Calculations on diffusion of the pair of substitutional Cl and a vacancy on Ru sites along the Σ3 (111)[1-10] symmetric tilt grain boundary in CsCl-type RuAl with RPBE (remark: not checked against measurements) yield a defect segregation energy, E_seg, from the RuAl bulk to the boundary (negative for attraction) of -3.00 eV.